Simulation summary

InSb$_2$Te$_4$ (space group No. 166), 2D sheet, 1-layer slab / r2SCAN+D3(BJ) / average nearest-neighbour interatomic distance 3.027 Å / z$_{max}$ − z$_{min}$ of the atomic positions 11.00 Å / a-axis lattice constant 4.287 Å